Computed values

individual Ni atom on the (110) surface of Al; transition-state theory on r2SCAN+rVV10 (remark: this method missed its lab check on barriers; the adatom is metastable, as it's lower once it enters or rearranges the surface; the prefactor is assumed, and may be tenfold off); exchange rate per path with a surface atom at 25 °C 4400 s⁻¹; exchange rate per path with a surface atom at 100 °C 280000 s⁻¹; exchange rate per path with a surface atom at 250 °C 3.2e+07 s⁻¹; exchange rate per path with a surface atom at 400 °C 4.4e+08 s⁻¹